First-principles data

formula  symmetry  case  theory  remark  result
orthorhombic ordered In0.75Al0.25As  Amm2, no. 38  -  evGW@r2SCAN  -  theoretical widest gap near the Fermi level 0.766 eV; theoretical gap between filled and empty levels 0.766 eV
La3IrNi2Zn3  P-62m  -  PBEsol+DMFT  -  theoretical band gap 0.00 eV
hexagonal intermetallic Y6PdBi2(10-10)  P-62m, no. 189  7.2 Å thick film  r2SCAN meta-GGA  -  mean distance to the nearest neighbour 3.006 Å; distance between the film's outermost nuclei 5.457 Å; shortest distance between two atoms 2.854 Å
orthorhombic lanthanum yttrium bismuth antimonide (La3YBiSb3)  Amm2, no. 38  -  HSE06 hybrid DFT  -  theoretical band gap 0.00 eV
monoclinic tantalum tungsten silicide (TaW3Si8)  C2/m, no. 12  (001) facet, 11.9 Å thick film  DFT (PBEsol)  -  work function 4.38 eV
triclinic barium lanthanum ruthenium oxide (Ba2LaRuO6)  P-1, no. 2  neutral La on the Ba site (La_Ba), 30-atom simulation cell  DFT (PBEsol)  not the ground state  net spin moment of the cell 8 μB; largest spin moment on one atom 1.524 μB
cubic AlVO4 (aluminum vanadate)  Fd-3m, no. 227  -  TM  -  formation energy -2.52 eV per atom
monoclinic ordered CsLiSe0.75S0.25  Cm, no. 8  -  r2SCAN meta-GGA  -  hole mass (harmonic mean over directions) 1.400 m_e
tetragonal magnesium platinum palladium antimonide (MgPt4PdSb)  P4/mmm, no. 123  neutral missing Mg atom (v_Mg), 28-atom supercell, referenced to the pure elements  DFT (PBEsol)  -  formation energy 3.81 eV
Ru2SbAsS2  P21  -  PET-OMAD-S (machine-learned potential)  -  volume 17.1 Å³ per atom
monoclinic ZnPI  P21/m, no. 11  -  PBE0  -  theoretical band gap 0.74 eV
cubic RuO2 (ruthenium dioxide)  Pa-3, no. 205  substitutional Au impurity at the Ru site (Au_Ru), on 1 of 16 sublattice sites  r2SCAN meta-GGA  -  density of states within about 0.4 eV of the Fermi level 0.480 states/eV per atom
cubic intermetallic Co3Sn7  Im-3m, no. 229  substitutional Cd impurity at the Sn site (Cd_Sn) (7-fold site), on 1 of 28 sublattice sites  r2SCAN+SOC  -  density of states within about 0.4 eV of the Fermi level 0.402 states/eV per atom
rhombohedral mercury strontium zinc oxide (Hg4SrZn3O8)  R-3m, no. 166  -  HSE06 hybrid DFT  -  theoretical band gap 2.53 eV
cubic tantalum nickel platinum silicide (Ta4NiPt3Si4)  P-43m, no. 215  -  DFT (PBEsol)  doubtful: the cell and its end members may not have kept one structure  energy of mixing from TaPtSi and TaNiSi in the F-43m structure -19.23 meV/atom
monoclinic intermetallic Pt3Pd7(100)  C2/m, no. 12  20.6 Å thick film  r2SCAN meta-GGA  -  work function 5.02 eV
rhombohedral intermetallic Fe2Co2Al(0001)  R-3m, no. 166  12.3 Å thick film  r2SCAN meta-GGA  -  surface energy 2.67 J/m²
Zn2NBr  Pna21  O substituting for N, 1 in 8  r2SCAN meta-GGA  -  lattice constant a 6.241 Å; lattice constant b 7.639 Å; lattice constant c 6.082 Å; mean distance from the doped site to its 4 nearest neighbours 1.982 Å; change in volume per atom 0.486 %
hexagonal intermetallic YbZnSn(10-10)  P63mc, no. 186  4.0 Å thick film  r2SCAN+SOC  doubtful  work function 3.82 eV
hexagonal calcium nitride (Ca3N)  P63/mcm, no. 193  neutral H at an interstitial site (H_i), supercell size: 24 atoms, chemical potential limit: Ca-rich  PET-MAD-S 1.6 (machine-learned potential)  -  formation energy -0.65 eV
hexagonal titanium germanide (Ti5Ge3)  P63/mcm, no. 193  substitutional Au impurity at the Ge site (Au_Ge), on 1 of 12 sublattice sites  HSE12s  -  density of states within about 0.4 eV of the Fermi level 0.464 states/eV per atom
Sc2Ir3Rh3B4  P2/m  Pt substituting for Rh (site 1 of 3), 1 in 6  r2SCAN meta-GGA  -  lattice constant a 5.336 Å; lattice constant b 3.087 Å; lattice constant c 9.320 Å; mean distance from the doped site to its 4 nearest neighbours 2.213 Å; change in volume per atom 0.663 %
monoclinic Y2OS2  P21/c, no. 14  -  r2SCAN+D3(BJ)-ATM  -  theoretical widest gap near the Fermi level 2.950 eV; theoretical gap between filled and empty levels 2.950 eV
orthorhombic ordered Cd0.5Hg0.5S(010)  Pmc21, no. 26  21.5 Å thick film  WC  doubtful: it includes the strain energy of another functional's geometry  surface energy 0.23 J/m²